compound & case & method & result \\
\hline
second transition state in the aqueous cleavage of the Ge-O bond of Ge(GeH3)3-OGeH3 (a cluster model of germanium's native oxide) by HF2⁻ & 3 further explicit waters, etchant at 1 mol/L, associative path; at this point: Ge-F forms, Ge-O breaks and H transfer & ωB97M-V/SMD//B3LYP-D4 & partial charge on the central Ge from IAO population analysis 0.45 e; q$_{IAO}$(leaving O) -0.87 e; Wiberg bond order of the Ge–F bond being formed 0.04 \\
second intermediate in the F⁻-mediated aqueous cleavage of the Ge-Si bond of the SiGe model cluster Ge(SiH$_{3}$)(OH)F-SiH$_{3}$ & 3 further explicit waters, etchant at 1 mol/L, associative path; at this point: with the bond broken and a new group on the center & ωB97M-V/SMD//B3LYP-D4 & partial charge on the central Ge from IAO population analysis 1.39 e; q$_{IAO}$(leaving Si) -0.28 e \\
IM2 in H2O-driven scission of the Ge–Si bond of the SiGe model cluster Ge(SiH$_{3}$)(OH)$_{2}$–SiH$_{3}$ in water & 4 further explicit waters, in pure water, associative path; at this point: with the bond broken and a new group on the center & ωB97M-V/SMD//B3LYP-D4 & partial charge on the central Ge from IAO population analysis 1.31 e; q$_{IAO}$(leaving Si) -0.25 e \\
third transition state in the aqueous cleavage of the Ge-Ge bond of Ge(OH)2-Ge on an edge of a ten-atom cage cut from germanium and capped with H, as on a (100) face (a cluster model of germanium) by HF2⁻ & 3 further explicit waters, etchant at 1 mol/L, associative path; at this point: 2 H transfers & ωB97M-V/SMD//B3LYP-D4 & partial charge on the central Ge from IAO population analysis 1.38 e; q$_{IAO}$(leaving Ge) -0.23 e \\
second transition state in the aqueous cleavage of the Ge-Ge bond of Ge(GeH3)(OH)F-GeH3 (a cluster model of germanium) by F⁻ & 3 further explicit waters, etchant at 1 mol/L, associative path; at this point: Ge-O forms and Ge-Ge breaks & ωB97M-V/SMD//B3LYP-D4 & partial charge on the central Ge from IAO population analysis 1.42 e; q$_{IAO}$(leaving Ge) -0.45 e; Wiberg bond order of the Ge–O bond being formed 0.06 \\